Ni8CN (P4/mmm, tetragonal), ferromagnetic (100) planes stacked antiferromagnetically / GGA-PBEsol / net magnetic moment: 0.30 μB/atom
TiSn2S6 (P-3m1, trigonal) / PBE+rVV10L / formation energy: -0.75 eV/atom
CoPd3Fe2 (Amm2, orthorhombic) / EAM (force field) / shear modulus (Hill average): 46.78 GPa / Young's modulus (Hill average): 128.4 GPa / Poisson's ratio (Hill average): 0.372 / longitudinal speed of sound in a polycrystal: 4.742 km/s / transverse speed of sound in a polycrystal: 2.140 km/s / elastic Debye temperature: 303.5 K
In3GaSe3S (P3m1, trigonal) / LDA / hole mass (harmonic mean over directions): 0.139 m_e / shear modulus (Hill average): 15.98 GPa / Young's modulus (Hill average): 40.83 GPa / elastic constant C11: 79.26 GPa / elastic constant C12: 25.22 GPa
NbPt3S6Se2 (P2/m, monoclinic), at 8 gigapascals / GGA-PBE (remark: doubtful) / density of states within about 0.4 eV of the Fermi level: 0.360 states/eV per atom
CoCu (Cmme) / GGA-PBEsol / net magnetic moment: 0.86 μB/atom
MoCrSi2 (P21, monoclinic), +1.6% equibiaxial strain in (100), other strain components zero / CHGNet 0.3.0 (machine-learned potential) / energy relative to the unstrained cell: 6.361 meV/atom / mean in-plane stress, positive in tension: 4.480 GPa
Ba2ScNbO6 (P4/mmm, tetragonal), -3% biaxial strain parallel to (001) / GGA-PBEsol / volume: 13.3 Å³/atom